1. Mo(110) with one threefold-site O atom per two top-layer Mo atoms (2×1 periodicity), N atom (in C2H6N; bonded to 2 C, and to 2 Mo of the surface) of reacted HfCp(NMe2)3 (split into C9H17HfN2 (on Mo and O) and C2H6N (on Mo)), 0.89 nm⁻² coverage: r²SCAN+rVV10 (remark: other products may be lower) shortest N-C bond distance 1.46 Å, largest bonded N–C distance 1.47 Å, closest N–Mo contact distance to the surface 2.15 Å, longest N–Mo bond length to the surface 2.22 Å, height h above the top non-H atom of the adsorbate-free slab 0.7 Å
2. hydroxylated m-ZrO2(-111) at a bridging OH coverage of 4.5 nm⁻², N atom (in C7H12NOZr; bonded to 2 C and Zr, and to Zr of the surface) of the adsorbed product of the step O-Zr(C5H5)(NMe2)2* + H2O → O-Zr(C5H5)(NMe2)(OH)* + HNMe2 (earlier: ZrCp(NMe2)3 binds at O-H and loses NMe2 as HNMe2), 0.75 nm⁻² coverage: r²SCAN+rVV10 (remark: the product may have lower forms) shortest N-C bond distance 1.46 Å, largest bonded N–C distance 1.47 Å, internuclear distance of the nitrogen-zirconium bond 2.21 Å, N–Zr bond length to the surface 2.48 Å, height h above the top non-H atom of the adsorbate-free slab 1.0 Å
3. (101) face of alpha-cristobalite SiO2 carrying 4.9 hydroxyls per square nanometre as single silanols, N atom (in C6H18N3Zr; bonded to 2 C and Zr; one of 3 alike) of the adsorbed product of the step O-H* + Zr(NMe2)4 → O-Zr(NMe2)3* + HNMe2, 0.61 nm⁻² coverage: r²SCAN+rVV10 (remark: the product may have lower forms) shortest N-C bond distance 1.44 Å, largest bonded N–C distance 1.45 Å, internuclear distance of the nitrogen-zirconium bond 2.05 Å, height h above the top non-H atom of the adsorbate-free slab 2.3 Å
4. pristine tungsten (110) substrate, N atom (in C8H24N4Ta; bonded to 2 C and Ta) of reacted Ta(NMe2)5 (split into C8H24N4Ta (on W) and C2H6N (on W)), 0.88 nm⁻² coverage: r²SCAN+rVV10 (remark: other products may be lower) shortest N-C bond distance 1.44 Å, largest bonded N–C distance 1.45 Å, internuclear distance of the nitrogen-tantalum bond 2.05 Å, height h above the top non-H atom of the adsorbate-free slab 4.1 Å
5. hydroxyl-covered monoclinic HfO2(-111) with OH densities of 2.3 nm⁻² (terminal) and 2.3 nm⁻² (bridging), N atom (in C2H6HfN; bonded to 2 C and Hf) of the adsorbed product of the step O-H* + (O)2Hf(NMe2)2* → (O)3Hf(NMe2)* + HNMe2 (earlier: Hf(NMe2)4 binds at O-H and loses NMe2 as HNMe2, then the grafted group loses NMe2 as HNMe2 to another O-H), 0.76 nm⁻² coverage: r²SCAN+rVV10 (remark: the product may have lower forms) shortest N-C bond distance 1.44 Å, largest bonded N–C distance 1.45 Å, internuclear distance of the nitrogen-hafnium bond 2.03 Å, height h above the top non-H atom of the adsorbate-free slab 2.4 Å
6. bare RuAl(110), N atom (in C4H11NSi; bonded to 2 C and Si, and to Al of the surface) of reacted SiH3(NEt2) (split into C4H11NSi (on Al and Ru) and 2 × H (on Ru)), coverage 1.00 per nm²: r²SCAN+rVV10 (remark: other products may be lower) shortest N-C bond distance 1.47 Å, largest bonded N–C distance 1.49 Å, internuclear distance of the nitrogen-silicon bond 1.85 Å, N–Al bond length to the surface 2.15 Å, height h above the top non-H atom of the adsorbate-free slab 2.3 Å
7. β-Si3N4 (0001) facet functionalized with NH2 at 6.0/nm² and NH at 6.0/nm², N atom (in C4H12HfN2; bonded to 2 C and Hf; one of 2 alike) of the adsorbed product of the step N-H* + N-Hf(NMe2)3* → (N)2Hf(NMe2)2* + HNMe2 (earlier: Hf(NMe2)4 binds at N-H and loses NMe2 as HNMe2), 0.67 nm⁻² coverage: r²SCAN+rVV10 (remark: the product may have lower forms) shortest N-C bond distance 1.44 Å, largest bonded N–C distance 1.45 Å, internuclear distance of the nitrogen-hafnium bond 2.04 Å, height h above the top non-H atom of the adsorbate-free slab 2.3 Å
8. pristine copper (111) substrate, N atom (bonded to 2 C and Hf, and to Cu of the surface; one of 3 alike) of intact adsorbed HfCp(NMe2)3, 0.67 nm⁻² coverage: r²SCAN+rVV10 shortest N-C bond distance 1.46 Å, largest bonded N–C distance 1.47 Å, internuclear distance of the nitrogen-hafnium bond 2.13 Å, N–Cu bond length to the surface 2.20 Å, height h above the top non-H atom of the adsorbate-free slab 2.5 Å
9. gaseous (N,N'-diisopropylacetamidinato)copper dimer ([Cu(iPr-amd)]2), N atom (bonded to 2 C and Cu; one of 4 alike), free gas-phase molecule: r²SCAN+rVV10 shortest N-C bond distance 1.33 Å, largest bonded N–C distance 1.46 Å, internuclear distance of the nitrogen-copper bond 1.86 Å
10. pristine ruthenium (0001) substrate, N atom (in C6H18N3Sn; bonded to 2 C and Sn, and to Ru of the surface; one of 2 alike) of reacted Sn(NMe2)4 (split into C6H18N3Sn (on Ru) and C2H6N (on Ru)), 0.99 nm⁻² coverage: r²SCAN+rVV10 (remark: other products may be lower) shortest N-C bond distance 1.46 Å, largest bonded N–C distance 1.47 Å, internuclear distance of the nitrogen-tin bond 2.19 Å, N–Ru bond length to the surface 2.24 Å, height h above the top non-H atom of the adsorbate-free slab 2.3 Å
11. (100)-oriented Si0.5Ge0.5 in the 2×1 dimer reconstruction with one chemisorbed H at every dimer atom, N atom (bonded to 3 C; one of 2 alike) of intact adsorbed 1,3-dimethylimidazol-2-ylidene, 0.82 nm⁻² coverage: r²SCAN+rVV10 (remark: one random arrangement of the alloy; at best metastable, as a reacted form is lower; a bond of the surface opens) shortest N-C bond distance 1.36 Å, largest bonded N–C distance 1.46 Å, height h above the top non-H atom of the adsorbate-free slab 2.5 Å
12. gaseous bis(diethylamino)silane (SiH2(NEt2)2), N atom (bonded to 2 C and Si; one of 2 alike), free gas-phase molecule: r²SCAN+rVV10 shortest N-C bond distance 1.45 Å, largest bonded N–C distance 1.46 Å, internuclear distance of the nitrogen-silicon bond 1.71 Å
13. clean (0001) face of Al2O3 in the alpha phase, N atom (in C6H18N3Zr; bonded to 2 C and Zr, and to Al of the surface; one of 2 alike) of reacted ZrCp(NMe2)3 (split into C6H18N3Zr (on Al and O) and C5H5 (on Al)), 0.73 nm⁻² coverage: r²SCAN+rVV10 (remark: other products may be lower) shortest N-C bond distance 1.47 Å, largest bonded N–C distance 1.48 Å, internuclear distance of the nitrogen-zirconium bond 2.34 Å, N–Al bond length to the surface 1.91 Å, height h above the top non-H atom of the adsorbate-free slab 2.2 Å
14. gaseous ethyldimethylamine (NEtMe2), N atom (bonded to 3 C), free gas-phase molecule: r²SCAN+rVV10 shortest N-C bond distance 1.45 Å, largest bonded N–C distance 1.46 Å
15. clean Ge(100)-p(2×2) with buckled dimers, N atom (in C3H8N; bonded to 2 C, and to Ge of the surface) of the adsorbed product of the step Hf(NEtMe)4 → Hf(NEtMe)3* + NEtMe*, 0.78 nm⁻² coverage: r²SCAN+rVV10 (remark: the product may have lower forms) shortest N-C bond distance 1.44 Å, largest bonded N–C distance 1.45 Å, N–Ge bond length to the surface 1.87 Å, height h above the top non-H atom of the adsorbate-free slab 1.3 Å
16. bare amorphous InGaZnO4, N atom (bonded to 2 C and Zr, and to In of the surface) of intact adsorbed Zr(NMe2)4, coverage 0.86 per nm²: r²SCAN+rVV10 (remark: one small patch, and a learned potential made the glass; partly dissociated, with a bond stretched by over 18%) shortest N-C bond distance 1.47 Å, largest bonded N–C distance 1.48 Å, internuclear distance of the nitrogen-zirconium bond 2.45 Å, N–In bond length to the surface 2.20 Å, height h above the top non-H atom of the adsorbate-free slab 0.8 Å
17. bare TiN(100), N atom (in C9H17HfN2; bonded to 2 C and Hf, and to Ti of the surface; one of 2 alike) of the adsorbed product of the step HfCp(NMe2)3 → Hf(C5H5)(NMe2)2* + NMe2*, coverage 0.86 per nm²: r²SCAN+rVV10 (remark: the program warned about the relaxation's electronic state; the product may have lower forms) shortest N-C bond distance 1.46 Å, largest bonded N–C distance 1.47 Å, internuclear distance of the nitrogen-hafnium bond 2.17 Å, N–Ti bond length to the surface 2.28 Å, height h above the top non-H atom of the adsorbate-free slab 2.2 Å
18. bare C54-phase TiSi2(001), N atom (in C2H6NSn; bonded to 2 C and Sn) of reacted Sn(NMe2)4 (split into C2H6NSn (on Si and Ti), 2 × C2H6N (on Ti) and C2H6N (on Si)), 0.64 nm⁻² coverage: r²SCAN+rVV10 (remark: the thin slab distorts; the surface is metastable, as it has a lower form; other products may be lower) shortest N-C bond distance 1.42 Å, largest bonded N–C distance 1.45 Å, internuclear distance of the nitrogen-tin bond 2.14 Å, height h above the top non-H atom of the adsorbate-free slab 3.2 Å
19. pristine rhodium (111) substrate, N atom (in C2H6N; bonded to 2 C, and to 2 Rh of the surface) of the adsorbed product of the step Hf(NMe2)4 → Hf(NMe2)3* + NMe2*, 1.01 nm⁻² coverage: r²SCAN+rVV10 (remark: the product may have lower forms) shortest N-C bond distance 1.46 Å, largest bonded N–C distance 1.47 Å, closest N–Rh contact distance to the surface 2.06 Å, longest N–Rh bond length to the surface 2.16 Å, height h above the top non-H atom of the adsorbate-free slab 1.8 Å
20. Si(100)(2×1) with 0.5 ML OH and 0.5 ML H paired on each dimer, with OH confined to one side of the row, N atom (in C6H16HfN2; bonded to 2 C and Hf; one of 2 alike) of the adsorbed product of the step O-H* + O-Hf(NEtMe)3* → (O)2Hf(NEtMe)2* + HNEtMe (earlier: Hf(NEtMe)4 binds at O-H and loses NEtMe as HNEtMe), 0.85 nm⁻² coverage: r²SCAN+rVV10 (remark: the product may have lower forms) shortest N-C bond distance 1.45 Å, largest bonded N–C distance 1.46 Å, internuclear distance of the nitrogen-hafnium bond 2.01 Å, height h above the top non-H atom of the adsorbate-free slab 2.6 Å